Calculated properties

Crystal, Symmetry, Case, Theory, Remark, Result
gas-phase dissociation AlCl2(dmp)⁻ → AlCl(dmp) + Cl⁻, -, dmp: 3-dimethylaminopropyl, ωB97M-V//ωB97X-D3(BJ), not checked against measurements; the ion is at best metastable; a dipole-bound anion wouldn't show in this basis, fragmentation energy at 0 K 1.30 eV
the gas-phase dissociative electron attachment e⁻ + PMe2(OtBu) → PMe2 + OtBu⁻, -, -, B2GP-PLYP-D3(BJ)//ωB97X-D3(BJ), not checked against measurements, thermochemical threshold E_th(0 K) 1.84 eV
a-In–Ga–Zn–O with cation ratio In:Ga:Zn = 2:2:1, -, "O atom (bonded to 1 In, 1 Ga and 2 Zn at 1.87 to 2.47 Å), melt-quench model no. 4, without defects", r2SCAN, such values missed their lab check; a learned potential made the glass, ¹⁷O NMR quadrupolar coupling parameter C_Q 3.83 MHz; EFG asymmetry parameter η 0.72
"Si3Ge:Al (P-4m2, [Al] = 7.5×10²⁰ cm⁻³, 6.25% of Ge sites)", -, "non-SOC calculation, ordered alloy host at its undoped r2SCAN lattice constants, periodic neutral impurity array", r2SCAN, the same calculation in HSE06 missed its lab check, Drude effective mass for an equal density of holes in the rigid bands of the undoped host 0.344 mₑ; unscreened plasma energy of the undoped host in the rigid-band approximation at the same hole concentration 1.74 eV
bare Al(111), -, "Cl atom (bonded to Ti, and to Al of the surface; one of 2 alike) of intact adsorbed TiCl4, coverage 0.91 per nm²", r2SCAN+rVV10, -, Cl–Ti bond length 2.49 angstrom; length of the Cl-Al bond to the substrate 2.29 angstrom; height z (z = 0 at the top heavy atom of the adsorbate-free surface) 2.7 angstrom
β-Ga2O3, C2/m, -, HSE06 (partly with r2SCAN force constants) + 3- and 4-phonon and isotope scattering, not checked against measurements; the longest shear waves are probably too slow, mode-averaged phonon scattering rate at 300 K for a frequency of 1 THz 19 ns⁻¹
amorphous SiO2 (1.4 free OH per nm²), -, "reaction Si* + CH3COOH(g) → Si(CH3COO)* + H* (on O) at a top Si atom (originally bonded to 4 O), 1.45 nm² supercell", HSE06-D3(BJ)//r2SCAN+rVV10, "not checked against measurements; one patch of a glass that a learned potential made; the site is in a strained three-membered ring; the surface is metastable, as it has a lower form", ligand-uptake reaction energy -1.88 eV
cubic W, Im-3m, "freestanding [100]-oriented nanowire, 0.76 nm in diameter,, 9 atoms per unit cell, T = 300 K, transport along the wire axis, projected onto atomic spheres", r2SCAN, -, G_undercoordinated/G_total (ballistic) 94.0 %
the aqueous oxidation of the Si-Si bond of Si(SiH3)2(OH)-SiH3 (a cluster model of silicon) by peracetic acid, -, "3 further explicit waters, etchant at 1 mol/L, an alternative to the lowest path found, one-step oxidation", LC-ωPBE-D3(BJ)/SMD//B3LYP-D4, this method missed its lab check, ΔG‡ at 25 °C (maximum rise in G from the reactants or any prior minimum) 114.5 kJ/mol
hexagonal GeNb3S6, P63/mcm, r2SCAN-optimized geometry, LAK + Boltzmann transport with a constant relaxation time, the same calculation in r2SCAN missed its lab check on Hall coefficients for a constant mean free path; so anisotropic that a polycrystal's value can lie far from the mean, "initial slope dρ_H/dB of the ordinary Hall resistivity for B ∥ a at 295 K (negative if electron-like) 7.01 ×10⁻¹⁰ m³/C; ordinary Hall coefficient R_0 in the low-field limit (T = 295 K, H ∥ c, negative for electrons) 13.0 ×10⁻¹⁰ m³/C; directional mean of the ordinary Hall coefficient for ω_cτ ≪ 1 at 295 K (R_H < 0 for electrons) 9.02 ×10⁻¹⁰ m³/C"
interfacial hydrogen interstitial in coincidence-matched NiAl(110)/Ru(0001), -, "solute coverage 1 atom per 0.93 nm², 8:15 coincidence cell, 30° rotation, Ru strained -0.2% and -2.2%", PBEsol, "the same calculation in r2SCAN missed its lab check; an idealized interface, with no sites tried inside the Ru; the conductor would break within itself first", "free-surface minus interface segregation energy per solute atom (Rice-Wang, negative = embrittling), with the solute on the Ru fracture surface -0.69 eV"
gas-phase reaction GeCl4 + N2H4 → GeCl3NHNH2 + HCl, -, -, PBE0-D3(BJ)//ωB97X-D3(BJ), -, ΔH of reaction at 298 K 34.0 kJ/mol